Calculations on Na2FeO3 (Fddd, #70) with r2SCAN+U yield a magnetic moment per atom of 0.0 μB/atom.

Calculations on Na4SiS4 (P-421c, #114) with r2SCAN+rVV10 yield a crystallographic density Dx of 2.12 g/cm^3, a decomposition energy ΔEd (compound minus competing phases) of -43 meV per atom and a cohesion energy of 3.67 eV atom⁻¹.

With r2SCAN+rVV10, we obtain for α-CrF4 a saturation magnetization of 0.00 T and a magnetic energy difference ΔE = E_other − EFM (lowest-energy other order) of -17 meV per magnetic atom.

Calculations on LiInP2Se6 (C2, #5) with vdW-DF-cx yield a ΔE_vac across an isolated layer of 0.00 eV.

With r2SCAN+U+rVV10, we obtain for Mn2ThSi4O12 (P4/nbm, #125) a mean atomic volume of 12 Å^3/atom.

Calculations on KTlTi2S4 (R-3m, #166) (double counting: fixed, kelvin: 600) with PBEsol+DMFT at 600 K with a fixed double counting, paramagnetic yield a paramagnetic DMFT band gap of 0.0 eV, a mass enhancement m*/m from DFT+DMFT of 1.5, a γ per formula unit (DMFT) of 28.8 mJ/(mol K²), a largest PM-state long-lived site magnetic moment along one axis calculated with DMFT of 0.4 μ_B and a largest DMFT instantaneous local moment m_inst along the spin quantisation axis of 1.53 μ_B.

Calculations on RbAgBr3 (I4/mmm, #139) with r2SCAN+rVV10 yield a magnetic moment per atom of 0.0 μB/atom.

With PBE, we obtain for UB4 (Pmmm, #47) a formation energy of -0.3 eV atom⁻¹. Experiment gives UB4 (tetragonal, P4/mbm) a formation enthalpy of -245.6 kJ/mol (298 K).

With r2SCAN, we obtain for K2SnBi (Pbcm, #57) a crystallographic density Dx of 4.51 g/cm^3, a decomposition energy ΔEd (compound minus competing phases) of -15 meV per atom, a cohesion energy of 2.26 eV atom⁻¹ and an electronic DOS g(EF) of 0.18 per eV per atom.

Calculations on BaCu2Ge2 (C2/m, #12) with r2SCAN yield a crystallographic density Dx of 6.27 g/cm^3, a decomposition energy ΔEd (compound minus competing phases) of 42 meV per atom, a cohesion energy of 3.85 eV atom⁻¹ and an electronic DOS g(EF) of 0.39 per eV per atom.

With r2SCAN+rVV10, we obtain for KAgBa3Te3 (P4/mmm, #123) a calculated energy band gap of 1.8 eV.

With HSE06, we obtain for NaCuMgTe2 (R3m) a calculated Eg (direct) of 1.75 eV.

With HSEsol, we obtain for RbTh2Se6 (Immm) a magnetic moment per atom of 0.0 μB/atom.

Calculations on ZnCl2 (Pbcn) with r2SCAN yield a formation energy of -1.3 eV atom⁻¹. In the lab, ZnCl2 (phase not stated) shows a formation enthalpy of -415 kJ/mol (298 K).

Calculations on NiCoAl2O6 (R3, #146) with r2SCAN+U yield a shear modulus of 130 GPa and a modulus of elasticity of 328 GPa.

With r2SCAN, we obtain for NaBiGa2O6 (R3, #146) a formation energy of -1.6 eV atom⁻¹.

Calculations on LaCuMgS3 (Cmcm, #63) with r2SCAN+rVV10 yield a mean atomic volume of 19 Å^3/atom.

With r2SCAN, we obtain for LiSc2NbO6 (R3, #146) a magnetic moment per atom of 0.0 μB/atom.

Calculations on Cs2HgF4 (I4/mmm) with HSE06 yield a mean atomic volume of 23 Å^3/atom.

With r2SCAN, we obtain for Sc4BeSi5 (P4/m) a K0 of 105 GPa.

With r2SCAN, we obtain for CoTh2N3 (Immm) a largest atomic magnetic moment of 0.39 μ_B, a saturation magnetization of 0.00 T, a Fermi-level spin polarization magnitude of 0.0 % and a magnetic energy difference ΔE = E_other − EFM (lowest-energy other order) of -7 meV per magnetic atom.

Calculations on ZrOTe (P4/nmm, #129) with HSE06 yield a calculated energy band gap of 1.3 eV.

With r2SCAN, we obtain for LiRhIrGa4 (P4/mmm, #123) a mean atomic volume of 15 Å^3/atom.

Calculations on cubic perovskite RbBeF3 with PBE yield a mean atomic volume of 11 Å^3/atom.